formula & space group & theory & states at the Fermi level [per eV per atom] \\
\hline
cubic Y$_4$NiZn & F$\bar{4}$3m, no. 216 & r2SCAN meta-GGA & 0.84 \\
monoclinic Pd$_6$Au$_2$Zn & C2/m, no. 12 & r2SCAN meta-GGA & 0.76 \\
orthorhombic BaIrSn$_2$ & Cmcm, no. 63 & r2SCAN meta-GGA & 0.43 \\
monoclinic V$_5$Ga$_5$Al$_2$ & C2/m, no. 12 & r2SCAN meta-GGA & 0.38 \\
tetragonal Ba$_2$CaAu$_4$Sn$_3$ & P$\bar{4}$m2, no. 115 & r2SCAN meta-GGA & 0.40 \\
rhombohedral Sc$_4$AgAuGa$_2$ & R$\bar{3}$m, no. 166 & r2SCAN meta-GGA & 0.53 \\
hexagonal Hf$_3$Zr$_3$RhBi$_2$ & P$\bar{6}$2m, no. 189 & r2SCAN meta-GGA & 0.60 \\
Ni3(O2)4 & R-3 & r2SCAN+U & 0.32 \\
B19 MoIr & - & r2SCAN meta-GGA & 0.65 \\
tetragonal SrRhSi$_3$ & I4mm, no. 107 & r2SCAN meta-GGA & 0.34 \\
monoclinic Ag$_2$Ga$_3$Al$_4$ & C2/m, no. 12 & r2SCAN meta-GGA & 0.33 \\
monoclinic Cu$_4$CoBr$_6$F & Cm, no. 8 & r2SCAN+U & 0.70 \\
monoclinic Zr$_2$Au & C2/m, no. 12 & r2SCAN meta-GGA & 0.76 \\
monoclinic Sc$_3$ZrRu & C2/m, no. 12 & r2SCAN meta-GGA & 0.69 \\
orthorhombic YAg$_5$Zn$_2$ & Immm, no. 71 & r2SCAN meta-GGA & 0.36 \\
orthorhombic Sr$_2$Zn$_5$Al & Cmcm, no. 63 & r2SCAN meta-GGA & 0.56 \\
rhombohedral Zr$_3$Cu$_2$Zn$_7$ & R$\bar{3}$m, no. 166 & r2SCAN meta-GGA & 0.45 \\
hexagonal ordered Hf$_{0.5}$Ti$_{0.5}$P & P6$_3$mc, no. 186 & r2SCAN meta-GGA & 0.34 \\
tetragonal Y$_4$NbN$_5$ & I4, no. 79 & r2SCAN meta-GGA & 0.27 \\
rhombohedral SrNi$_2$P & R$\bar{3}$m, no. 166 & r2SCAN meta-GGA & 0.49 \\
La2ZnIn & P4/mmm & r2SCAN meta-GGA & 0.82 \\
rhombohedral CaMg$_2$Au$_4$In & R$\bar{3}$m, no. 166 & r2SCAN meta-GGA & 0.32 \\
cubic Y$_6$Pd$_{13}$Al$_4$ & Im$\bar{3}$m, no. 229 & r2SCAN meta-GGA & 0.35 \\
monoclinic Y$_4$MnIn & C2/m, no. 12 & r2SCAN meta-GGA & 0.72 \\
NaCl-type lutetium bismuthide & - & r2SCAN+rVV10 & 0.11 \\
tetragonal La$_2$Pt$_3$CuZn$_4$ & P$\bar{4}$m2, no. 115 & r2SCAN meta-GGA & 0.49 \\
tetragonal Y$_2$Ni$_5$C$_3$ & P4/mbm, no. 127 & r2SCAN meta-GGA & 0.30 \\
Y3AuTe2 & Fddd & r2SCAN+rVV10 & 0.70 \\
rhombohedral La$_3$Rh$_8$Pt & R$\bar{3}$m, no. 166 & r2SCAN meta-GGA & 0.85 \\
orthorhombic Ag$_{14}$ZnSb & Amm2, no. 38 & r2SCAN meta-GGA & 0.24 \\
monoclinic CaNi$_3$ZnAl & P2/m, no. 10 & r2SCAN meta-GGA & 0.53 \\
monoclinic Ca$_4$NiAg & C2/c, no. 15 & r2SCAN meta-GGA & 0.57 \\